Calculated properties

We ran GGA-PBE on NiPt3Si4 (space group Pm) (-1.2% biaxial strain in the (001) plane) and found that its unit-cell parameter a is 5.437 Å, its unit-cell edge length b is 3.528 Å, its c-axis lattice parameter is 6.017 Å, its density ρ is 10.88 g/cm^3, its avg. NN distance rNN is 2.388 Å and its shortest Ni–X distance (X in the first shell) is 2.360 Å.